Calculated properties

With CCSD(T)//ωB97X-D3(BJ), we obtain for the gas-phase dissociative ionization e⁻ + ZrH(NHMe)3 → Zr(NHMe)3 + H⁺ + 2 e⁻ (remark: not checked against measurements) a 0 K thermochemical limit for the reaction of 16.78 eV. Calculations on the gas-phase dissociative electron attachment e⁻ + Ti(NMe2)3(OSiH3) → Ti(NMe2)3⁻ + SiH3O with PBE0-D3(BJ)//ωB97X-D3(BJ) (remark: not checked against measurements; a ground state's spin is unsure) yield a 0 K thermochemical limit for the reaction of 5.14 eV. With CCSD(T)//ωB97X-D3(BJ), we obtain for the gas-phase ion-pair formation e⁻ + SeCl(OtBu) → SeCl⁻ + OtBu⁺ (rearranged) + e⁻ (remark: not checked against measurements) a 0 K thermochemical limit for the reaction of 5.98 eV. With B2GP-PLYP-D3(BJ)//ωB97X-D3(BJ), we obtain for the gas-phase dissociative ionization e⁻ + MnCp(C2Me2)(CO) → MnCp(CO) + MeC≡CMe⁺ + 2 e⁻ (C2Me2: 2-butyne) (remark: not checked against measurements; a ground state's spin is unsure; spin-contaminated) a 0 K thermochemical limit for the reaction of 10.69 eV. Calculations on the gas-phase dissociative ionization e⁻ + Sn(OEt)4 → Sn(OEt)3 + OEt⁺ (rearranged) + 2 e⁻ with ωB97M-V//ωB97X-D3(BJ) (remark: not checked against measurements) yield a 0 K thermochemical limit for the reaction of 9.45 eV. With CCSD(T)//ωB97X-D3(BJ), we obtain for the gas-phase dissociative ionization e⁻ + AlCl2(StBu) → AlCl2⁺ + StBu + 2 e⁻ (remark: not checked against measurements) a 0 K thermochemical limit for the reaction of 11.70 eV. With CCSD(T)//ωB97X-D3(BJ), we obtain for the gas-phase dissociative electron attachment e⁻ + SnCl4(OH2) → SnCl3(OH2)⁻ (as loosely held pieces) + Cl (remark: not checked against measurements) a 0 K thermochemical limit for the reaction of -0.69 eV. With ωB97M-V//ωB97X-D3(BJ), we obtain for the gas-phase ion-pair formation e⁻ + InCl2(NMe2) → InCl2⁻ + NMe2⁺ (rearranged) + e⁻ (remark: not checked against measurements) a 0 K thermochemical limit for the reaction of 4.82 eV. With PBE0-D3(BJ)//ωB97X-D3(BJ), we obtain for the gas-phase dissociative ionization e⁻ + La(NH2)(OiPr)2 → La(NH2)(OiPr)⁺ + OiPr + 2 e⁻ (remark: not checked against measurements) a 0 K thermochemical limit for the reaction of 9.30 eV. With PBE0-D3(BJ)//ωB97X-D3(BJ), we obtain for the gas-phase dissociative electron attachment e⁻ + CoCp(CO)(py) → Co(CO)(py) + Cp⁻ (py: pyridine) (remark: not checked against measurements; a ground state's spin is unsure) a 0 K thermochemical limit for the reaction of 1.08 eV. With CCSD(T)//ωB97X-D3(BJ), we obtain for the electron-induced heterolytic cleavage ReO2Cl3 → ReO2Cl2⁺ + Cl⁻ in the gas phase (remark: not checked against measurements; some of this molecule's thresholds have a large triples correction) a 0 K thermochemical limit for the reaction of 7.25 eV. With B2GP-PLYP-D3(BJ)//ωB97X-D3(BJ), we obtain for the gas-phase dissociative ionization e⁻ + PtMe3(NH2) → PtMe2(NH2)⁺ + CH3 + 2 e⁻ (remark: not checked against measurements) a 0 K thermochemical limit for the reaction of 9.26 eV. Calculations on the gas-phase dissociative electron attachment e⁻ + MgCpPh → MgCp + Ph⁻ with ωB97M-V//ωB97X-D3(BJ) (remark: not checked against measurements) yield a 0 K thermochemical limit for the reaction of 2.15 eV. With CCSD(T)//ωB97X-D3(BJ), we obtain for the gas-phase ion-pair formation e⁻ + AlMe2(OtBu) → AlMe(OtBu)⁺ + CH3⁻ + e⁻ (remark: not checked against measurements) a 0 K thermochemical limit for the reaction of 9.68 eV. With CCSD(T)//ωB97X-D3(BJ), we obtain for the process e⁻ + Fe(CO)3(NH3) → Fe(CO)2(NH3)⁻ + CO (DEA, gas phase) (remark: not checked against measurements; some of this molecule's thresholds have a large triples correction; spin-contaminated; a ground state's spin is unsure) a 0 K thermochemical limit for the reaction of 1.24 eV. With B2GP-PLYP-D3(BJ)//ωB97X-D3(BJ), we obtain for the gas-phase dissociative electron attachment e⁻ + Zr(NCO)(NMe2)3 → Zr(NMe2)3⁻ + NCO (remark: not checked against measurements) a 0 K thermochemical limit for the reaction of 5.45 eV. With r²SCAN-D4//ωB97X-D3(BJ), we obtain for the gas-phase dissociative electron attachment e⁻ + ScCl3(NMe3) → ScCl3⁻ + NMe3 (remark: not checked against measurements) a 0 K thermochemical limit for the reaction of -0.03 eV. Calculations on the gas-phase dissociative ionization e⁻ + CH2NMe2 → NMe2⁺ (rearranged) + CH2 + 2 e⁻ (parent molecule: dimethylaminomethyl radical) with r²SCAN-D4//ωB97X-D3(BJ) (remark: not checked against measurements) yield a 0 K thermochemical limit for the reaction of 9.81 eV. With CCSD(T)//ωB97X-D3(BJ), we obtain for the gas-phase ion-pair formation e⁻ + Te(tBu)Cl → TeCl⁻ + tBu⁺ + e⁻ (remark: not checked against measurements) a 0 K thermochemical limit for the reaction of 6.62 eV. Calculations on the gas-phase dissociative ionization e⁻ + La(OEt)3 → La(OEt)2⁺ + OEt + 2 e⁻ with PBE0-D3(BJ)//ωB97X-D3(BJ) (remark: not checked against measurements; a structure keeps a stray imaginary mode) yield a 0 K thermochemical limit for the reaction of 9.12 eV. With CCSD(T)//ωB97X-D3(BJ), we obtain for the gas-phase dissociative ionization e⁻ + Ge(OEt)2 → Ge(OEt) + OEt⁺ (rearranged) + 2 e⁻ (remark: not checked against measurements) a 0 K thermochemical limit for the reaction of 10.36 eV. Calculations on the gas-phase dissociative ionization e⁻ + ZnMe(tBu) → ZnMe + tBu⁺ + 2 e⁻ with CCSD(T)//ωB97X-D3(BJ) (remark: not checked against measurements) yield a 0 K thermochemical limit for the reaction of 9.60 eV. Calculations on the gas-phase dissociative electron attachment e⁻ + CrO2(OiPr)2 → CrO(OiPr)2 + O⁻ with r²SCAN-D4//ωB97X-D3(BJ) (remark: not checked against measurements; the double hybrid and the other functionals disagree) yield a 0 K thermochemical limit for the reaction of 3.84 eV. Calculations on the process e⁻ + SnF4(NH3) → SnF4⁻ + NH3 (DEA, gas phase) with CCSD(T)//ωB97X-D3(BJ) (remark: not checked against measurements) yield a 0 K thermochemical limit for the reaction of -1.16 eV. Calculations on the gas-phase dissociative ionization e⁻ + SiCpMe3 → SiMe3 + Cp⁺ + 2 e⁻ with CCSD(T)//ωB97X-D3(BJ) (remark: not checked against measurements) yield a 0 K thermochemical limit for the reaction of 11.69 eV. With ωB97M-V//ωB97X-D3(BJ), we obtain for the gas-phase dissociative electron attachment e⁻ + Ge(hmds)2 → Ge(hmds)⁻ + hmds (hmds: bis(trimethylsilyl)amido) (remark: not checked against measurements) a 0 K thermochemical limit for the reaction of 2.82 eV. Calculations on the gas-phase dissociative electron attachment e⁻ + AlMe2(Me-amd) → AlMe2⁻ + Me-amd (Me-amd: N,N'-dimethylacetamidinato) with CCSD(T)//ωB97X-D3(BJ) (remark: not checked against measurements) yield a 0 K thermochemical limit for the reaction of 4.22 eV. With B2GP-PLYP-D3(BJ)//ωB97X-D3(BJ), we obtain for the gas-phase dissociative electron attachment e⁻ + Ru(vtms)(CO)3 → Ru(CO)3⁻ + SiMe3(vinyl) (vtms: vinyltrimethylsilane) (remark: not checked against measurements) a 0 K thermochemical limit for the reaction of -0.15 eV. Calculations on the gas-phase dissociative ionization e⁻ + WCl4(OiPr)2 → WCl4(OiPr)⁺ + OiPr + 2 e⁻ with ωB97M-V//ωB97X-D3(BJ) (remark: not checked against measurements) yield a 0 K thermochemical limit for the reaction of 10.87 eV. With r²SCAN-D4//ωB97X-D3(BJ), we obtain for the gas-phase ion-pair formation e⁻ + SeCl(SMe) → SeCl⁻ + SMe⁺ (rearranged) + e⁻ (remark: not checked against measurements) a 0 K thermochemical limit for the reaction of 8.11 eV. With ωB97M-V//ωB97X-D3(BJ), we obtain for the gas-phase dissociative ionization e⁻ + CoCp(SMe2) → CoCp + Me2S⁺ + 2 e⁻ (remark: not checked against measurements) a 0 K thermochemical limit for the reaction of 9.91 eV. Calculations on the gas-phase ion-pair formation e⁻ + CrO2(NEtMe)2 → CrO(NEtMe)2⁺ + O⁻ + e⁻ with r²SCAN-D4//ωB97X-D3(BJ) (remark: not checked against measurements; the double hybrid and the other functionals disagree) yield a 0 K thermochemical limit for the reaction of 10.85 eV.